Calculated properties

| Crystal | Symmetry | System | Functional | Remark | Result |
|---|---|---|---|---|---|
| NbRh3Al2 | P4/mmm | - | MS-PBEl | - | average DOS within approximately ±0.2 eV of the Fermi level 0.322 states/eV per atom |
| LaYPdGa | Amm2 | - | DFT-HSE06 | - | calculated energy gap 0.00 eV |
| Be3Cd2Zn2Se7 | R3m | - | DFT-PBEsol | - | Debye temperature from elastic constants 279.9 K |
| Sr2MnSnO6 | I4/m | -1.2% biaxial strain in the (001) plane | PET-OMat-S (machine-learned potential) | without LO-TO splitting | highest optical phonon frequency at Γ 718 cm^-1 |
| Co4MnNi3B4 | Amm2 | - | PBEsol+DMFT | - | largest screened d-shell local moment in the paramagnetic phase 2.732 μ_B; highest instantaneous on-site magnetic moment of the d electrons 3.102 μ_B |
| AgZn2InSe4 | I-42m | - | vdW-DF3-opt2 | - | hole effective mass (harmonic mean over directions) 0.109 m0 |
| Y2PtPd | Fm-3m | - | PET-MAD-S 1.6 (machine-learned potential) | - | formation energy per atom -1.12 eV atom⁻¹ |
| lanthanum diarsenide (LaAs2) | P21/m | - | DFT-r2SCAN | - | calculated energy gap 0.00 eV |
| YHSeS | Pm | - | optB88-vdW | - | hole effective mass (harmonic mean over directions) 0.582 m0; energy of mixing ΔE_mix (reference states: YHSe2 and YHS2, both in space group Pmn21) 9.243 meV atom⁻¹ |
| CdIn2GeSbAs3 | Cm | +0.75% uniaxial strain along [010] | SevenNet-l3i5 (machine-learned potential) | - | strain energy 0.249 meV atom⁻¹; σ (uniaxial, tension positive) 0.361 GPa |
| Y3Cu2PdIn3 | P-62m | - | DFT-PBEsol | - | volume 20.7 A^3/atom |
| lanthanum aluminum germanide (LaAlGe) | P6/mmm | - | MACE-MPA-0 (machine-learned potential) | - | formation energy per atom -0.62 eV atom⁻¹ |